When W2Zr in Fd-3m (r2SCAN structure) is calculated with r²SCAN, the product ρλ of resistivity and mean free path (constant mean free path) is 15.8 ×10⁻¹⁶ Ω m². When atomic O adsorbed on Ru(0001) precovered with 5.9 O per nm² (1.02 nm² cell) is calculated with rev-vdW-DF2, the net Bader charge on the adsorbate is -0.78 e, the work function change on adsorption is 0.16 eV and the highest harmonic wavenumber of the adsorbate is 510 cm-1. We ran rev-vdW-DF2//r2SCAN+rVV10 on the reaction [C4H9O3P]H* + Ru(EtCp)(dmpd) → [C4H9O3P]Ru(EtCp)* + Hdmpd (Ru(EtCp)(dmpd) = (2,4-dimethylpentadienyl)(ethylcyclopentadienyl)ruthenium) at a full inhibitor layer of butylphosphonic acid (bound by BuPO3H2 → PC4H10O3* + ½ H2; 5.6 per nm²) on bare TiN(100) slab (1.78 nm² cell) (remark: not checked against measurements; from a constrained structure, not a true saddle; its electronic state is in doubt) and found that its activation barrier (from the adsorbed state) is 8.98 eV. When a Zn atom (neighbours O at 1.96, 1.96, 2.08 and 2.20 Å; H at 1.75 Å; nearest metal Ga at 2.84 Å; 1.75 Å from the defect) at an O vacancy holding two H (charge +1; as two H on metals; the missing O was bonded to 1 Ga and 2 Zn; nearest metals Zn at 1.7 Å, Zn at 2.6 Å, Ga at 3.5 Å, Zn at 3.5 Å and Zn at 3.5 Å) in non-crystalline InGaZnO4 is calculated with LAK on r2SCAN geometries (remark: a learned potential made the glass; this form is never the stable one in HSE06), the net s spin on the atom (in its PAW sphere) is 0.007 electrons, the net p spin on the atom (in its PAW sphere) is 0.024 electrons and the net d spin on the atom (in its PAW sphere) is 0.042 electrons. We ran r2SCAN+rVV10 on H-adatom-decorated Nb_W in isolated 1L 2H-WS2 and found that its most stable charge with Fermi level in mid gap is 0.00 e. We ran GGA-PBEsol on the Si vacancy on Pt-terminated I4/mmm Pt2Si(101) (ideal cut, lowest-energy termination) (remark: the same calculation in r2SCAN missed its lab check on pure metals' adatoms; a lower path may exist; this ideal face wouldn't be stable in equilibrium) and found that its migration barrier (along [010]) is 2.10 eV, its activation energy of diffusion, formation plus migration (along [010], stoichiometric crystal at 300 °C) is 4.06 eV, its migration barrier (across [010]) is 2.29 eV and its activation energy of diffusion, formation plus migration (across [010], stoichiometric crystal at 300 °C) is 4.25 eV. When aluminum-site germanium in α-aluminum(III) oxide (charge +1, no free-carrier scattering, 1e20 defects/cm³, averaged over directions) is calculated with HSE06 (partly with r2SCAN force constants) + T-matrix and Boltzmann transport (remark: the same calculation in r2SCAN missed its lab check on dopants that give free carriers; the defect's scattering is probably a little low), the lattice thermal conductivity at 200 K is 57.4 W/(m K), the lattice thermal conductivity at 400 K is 23.4 W/(m K) and the lattice thermal conductivity at 600 K is 15.3 W/(m K). We ran transition-state theory on optB88-vdW//r2SCAN+rVV10 on the reaction InMe3 → InMe2* + Me* (InMe3 = trimethylindium) at a full inhibitor layer of (dimethylamino)trimethylsilane (bound by SiMe3(NMe2) → SiC5H14N* + ½ H2; 2.0 per nm²) on Mo(110) (clean surface) (1.54 nm² cell, gas at 10 Pa) (remark: not checked against measurements; from a constrained structure, not a true saddle; other bonds change too; the inhibitors move aside, over an unknown barrier; the top may be a constrained point on the way into the layer; with estimated vibrations) and found that its log10 of the net rate per site in s⁻¹, ignoring competing reactions (150 °C) is -5.3, its log10 of the net rate per site in s⁻¹, ignoring competing reactions (250 °C) is -4.6 and its log10 of the net rate per site in s⁻¹, ignoring competing reactions (350 °C) is -4.0. We ran r²SCAN on a Ga atom (with a share of the trapped electrons; neighbours O at 1.90, 1.92 and 1.95 Å; nearest metal Ga at 2.51 Å; 1.22 Å from the defect) at an O vacancy (charge 0; the missing O was bonded to 3 Ga; nearest metals Ga at 1.2 Å, Ga at 1.9 Å, Ga at 2.5 Å, Ga at 3.3 Å and Ga at 3.4 Å) in non-crystalline Ga2O3 (remark: such values missed their lab check; a learned potential made the glass; includes a lasting rearrangement of the glass) and found that its quadrupole coupling C_Q of ⁷¹Ga is -19.5 MHz and its field-gradient asymmetry η is 0.71. We ran transition-state theory on HSE06-D3(BJ)//r2SCAN+rVV10 on HfCl4 adsorbed on a full inhibitor layer of butylphosphonic acid (bound by BuPO3H2 + OH* → PC4H10O3* + H2O; 4.5 per nm²) on hydroxylated monoclinic ZrO2(-111) with 4.5 bridging OH nm⁻² (1.33 nm² cell) (remark: not checked against measurements; the reference layer relaxed to a lower form; with estimated vibrations) and found that its Arrhenius activation energy of molecular desorption (250 °C) is 1.41 eV, its log10 of the rate constant of molecular desorption in s⁻¹ (150 °C) is 0.4, its log10 of the rate constant of molecular desorption in s⁻¹ (250 °C) is 3.7 and its log10 of the rate constant of molecular desorption in s⁻¹ (350 °C) is 5.8. When the first transition state in the aqueous cleavage of the Si-C bond of SiF3-CH2SiH3 (a cluster model of SiC or SiCO) by HF2⁻ (3 further explicit waters, etchant at 1 mol/L, associative path; at this point: Si-F forms) is calculated with ωB97M-V/SMD//B3LYP-D4, the Si-C Wiberg bond order (bond to the leaving group) is 0.82, the intrinsic atomic orbital charge on the central Si is 1.99 e, the intrinsic atomic orbital charge on the leaving C is -1.14 e and the Si-F Wiberg bond order (forming bond) is 0.14. We ran r²SCAN on In2Pt8As in P4/mmm (r2SCAN structure) and found that its ballistic conductance per area (across the (001) plane) is 0.315 ×10¹⁵ S/m², its ballistic conductance per area (across the (100) plane) is 0.354 ×10¹⁵ S/m², its ballistic conductance per area (across the (110) plane) is 0.363 ×10¹⁵ S/m², its ballistic conductance per area (across the (101) plane) is 0.354 ×10¹⁵ S/m² and its ballistic conductance per area (across the (111) plane) is 0.362 ×10¹⁵ S/m². When the N-terminated rock-salt TaN(111) / C11b MoSi2(110) junction (listed from the bottom up, matched at 7:3 surface cells, strained by up to 2.6%, each crystal's close-packed rows turned from the last one's by 19°) is calculated with r²SCAN (remark: an idealized interface), the interlayer spacing (between the lower TaN and the upper MoSi2) is 1.93 Å, the shortest N-Si distance (between the lower TaN and the upper MoSi2) is 1.83 Å, the shortest N-Mo distance (between the lower TaN and the upper MoSi2) is 2.21 Å, the shortest Ta-Si distance (between the lower TaN and the upper MoSi2) is 2.86 Å and the shortest Ta-Mo distance (between the lower TaN and the upper MoSi2) is 2.86 Å. We ran r2SCAN ΔSCF on r2SCAN+rVV10 geometries on a surface Cu atom (bonded to 9 Cu, and to N of the adsorbate; level with the adsorbate-free surface's top heavy atom; one of 3 alike) beside reacted NF3 (split into FN (on Cu) and 2 × F (on Cu)) on bare Cu(111) slab (coverage 1.14 per nm²) (remark: its lab check passed, but had no case like this; other products may be lower) and found that its core-level Cu 2p3/2 binding energy (from the Fermi level, calibrated to one measured line) is 932.70 eV, its core-level Cu 2p3/2 binding-energy shift (relative to the substrate's own line) is -0.10 eV, its initial-state part of the Cu 2p3/2 shift (relative to the substrate's own line) is 0.07 eV and its final-state (screening) part of the Cu 2p3/2 shift (relative to the substrate's own line) is -0.17 eV. We ran r2SCAN+rVV10 on As(NMe2)3 adsorbed on α-cristobalite SiO2(101) with 4.9 single silanols per nm² (coverage 0.61 per nm², intact) and found that its net Bader charge on the adsorbate is 0.12 e and its vacuum level shift on adsorption is -0.49 eV. We ran PBEsol on r2SCAN+rVV10 geometries on Y substituting for Hf paired with an O vacancy at the 180° domain wall on (010) in polar orthorhombic (Pca2₁) HfO2 (with the tetragonal pattern reversed and the polar layers in register, which is locally Pbca, charge +1, defect at (0, 0, 0) and (0.25, -0.25, 0.25) of the non-polar parent's cell, 3-fold O site, one defect per 53 Å² of wall, wall moving with oxygen staying in its cation tetrahedron) (remark: not checked against measurements) and found that its barrier for the same area of wall without the defect is 1.937 eV. When the reaction OH* + BuSH → SBu* + H2O (BuSH = butanethiol) on hydroxylated wurtzite ZnO(0001), with 5.6 bridging OH per nm² (1.08 nm² cell, gas at 10 Pa) is calculated with transition-state theory on r2SCAN+rVV10 (remark: this method missed its lab check on sticking probabilities; an upper limit; no saddle was found; the polar slab has an unscreened field; with estimated vibrations), the log10 of the reaction probability per collision (250 °C) is 0.0. When the gallium–hydrogen complex (Ga(Al)–H(i)) in aluminium nitride (charge +1, Cs symmetry, local vibrational mode: the only one, mainly a stretch of N-H) is calculated with RPBE at r2SCAN's lattice (remark: the structure may be metastable in r2SCAN), the harmonic wavenumber is 3532 cm-1. When a Zn atom (neighbours O at 1.89, 2.07 and 2.10 Å; nearest metal Ga at 2.79 Å; 1.72 Å from the defect) at an O vacancy (charge +1; the missing O was bonded to 1 Ga and 2 Zn; nearest metals Zn at 1.7 Å, Ga at 1.7 Å, Zn at 2.3 Å, Zn at 2.6 Å and Ga at 3.3 Å) in amorphous 1:3:6 indium-gallium-zinc oxide is calculated with r²SCAN (remark: a learned potential made the glass; this form is never the stable one in HSE06), the net s spin on the atom (in its PAW sphere) is 0.044 electrons, the net p spin on the atom (in its PAW sphere) is 0.043 electrons and the net d spin on the atom (in its PAW sphere) is 0.011 electrons. We ran r2SCAN-D4//ωB97X-D3(BJ) on gaseous Co(NMe2) (name: (dimethylamido)cobalt) (remark: not checked against measurements) and found that its anion vertical detachment energy is 1.14 eV. We ran ωB97X-D3(BJ) on gaseous Al(OiPr)3⁺ (doublet, cation of: triisopropoxoaluminium) and found that its Hirshfeld charge on the Al atom is 0.73 e, its least positive Hirshfeld charge on one isopropoxo ligand is -0.11 e, its most positive Hirshfeld charge on one isopropoxo ligand is 0.48 e, its Hirshfeld spin population on the Al atom is 0.02, its lowest Hirshfeld spin population on one isopropoxo ligand is 0.01 and its highest Hirshfeld spin population on one isopropoxo ligand is 0.95. We ran CCSD(T)//ωB97X-D3(BJ) on the reaction Zr(O)H2(g) + e⁻ → ZrH2⁻(g) + O(g) (remark: not checked against measurements; some of this molecule's thresholds have a large triples correction) and found that its thermochemical threshold energy at 0 K is 7.23 eV. We ran ωB97M-V//PBE0-D3(BJ) on the gas-phase reaction AlMeCl2 + NH3 → AlMeCl(NH2) + HCl (remark: not checked against measurements) and found that its reaction enthalpy at 298 K is 60.5 kJ/mol, its Gibbs energy of reaction at 298 K and 1 bar is 61 kJ/mol, its Gibbs energy of reaction at 500 K and 1 bar is 60 kJ/mol and its Gibbs energy of reaction at 700 K and 1 bar is 58 kJ/mol. When the splitting of surface-bound Si(CH3)3(N(CH3)2) into surface-bound Si(CH3)3 and N(CH3)2 fragments on the (110) face of tungsten is calculated with harmonic transition-state theory on r2SCAN+rVV10//rev-vdW-DF2 (remark: the same calculation in rev-vdW-DF2 missed its lab check on barriers; only an estimate, as no saddle converged), the log10 of the forward rate constant in s⁻¹ (200 °C) is 7.5, the log10 of the forward rate constant in s⁻¹ (300 °C) is 8.3, the log10 of the forward rate constant in s⁻¹ (400 °C) is 8.9, the log10 of the backward rate constant in s⁻¹ (300 °C, per site at unit coverages) is -3.3 and the log10 of the reaction probability per collision from the gas (300 °C) is 0.0. When tungsten-site carbon in 2H-tungsten(IV) selenide in P63/mmc is calculated with HSE, the distance from the C atom to its nearest neighbour, Se (charge -2) is 1.96 Å and the displacement of the C atom from the lattice site (charge -2) is 1.52 Å. When AlB2-type tantalum diboride (averaged over orientations, single crystal with fully diffuse surfaces) is calculated with r2SCAN + SOC + a Boltzmann size-effect model (remark: not checked against measurements; its bulk resistivity comes from a calculation that missed its lab check; the phonons aren't converged), the square-wire resistivity at 295 K (5 nm wide) is 24.8 μΩ cm, the square-wire resistivity at 295 K (10 nm wide) is 18.6 μΩ cm, the square-wire resistivity at 295 K (20 nm wide) is 15.6 μΩ cm and the square-wire resistivity at 295 K (50 nm wide) is 13.8 μΩ cm. When the gas-phase reaction SnCl3(OiPr) → SnCl3(OH) + propene is calculated with transition-state theory on ωB97M(2)//PBE0-D3(BJ) (remark: not checked against measurements), the log10 of the high-pressure rate constant in s⁻¹ (200 °C) is -11.6, the log10 of the high-pressure rate constant in s⁻¹ (300 °C) is -7.1 and the log10 of the high-pressure rate constant in s⁻¹ (400 °C) is -3.9. When gaseous C2F2 (name: difluoroacetylene) is calculated with B2GP-PLYP-D3(BJ)//ωB97X-D3(BJ), the vertical ionization energy is 11.35 eV, the adiabatic ionization energy is 11.00 eV and the adiabatic electron affinity is 0.56 eV. We ran r²SCAN on the arsenic–vacancy pair (E center) (As(Si)–V(Si)) in elemental silicon (net spin 1 μB at charge 0 and 0 μB at charge -1) (remark: the spin is unsure; a lower electronic state was found; such energies were too low in their lab check) and found that its vertical photoionization energy (electron release from charge -1) is 0.42 eV and its vertical emission energy if radiative (hole capture at charge -1) is 0.35 eV. We ran rev-vdW-DF2 on atomic B on the Si-terminated tetragonal MoSi2(112) surface (1.2 B atoms/nm², most stable site) (remark: this method missed its lab check on pure metals) and found that its adsorption energy (B taken from gaseous BH3 minus 3/2 H2, negative if exothermic) is 0.13 eV. We ran r2SCAN+rVV10 on a surface Hf atom (bonded to 7 O; 1.9 Å below the surface's top heavy atom; one of 3 alike) of hydroxylated monoclinic HfO2(-111), with 2.3 terminal OH and 2.3 bridging OH per nm² and found that its shortest bond length Hf-O is 2.03 Å and its longest bond length Hf-O is 2.33 Å. We ran GGA-PBEsol on aluminum-doped ZrO2 in the polar Pca2_1 phase, Al on 6.25% of cation sites with compensating V_O on 1.56% of O sites ((001) film at -1% biaxial strain, one quasi-random Zr30Al2O63 cell, single domain, axis 1 the long one and 3 along the polarization as counted from fluorite) (remark: not checked against measurements) and found that its elastic constant C11 is 345 GPa, its elastic constant C22 is 378 GPa, its elastic constant C33 is 391 GPa, its elastic constant C23 is 137 GPa, its elastic constant C13 is 109 GPa and its elastic constant C12 is 151 GPa.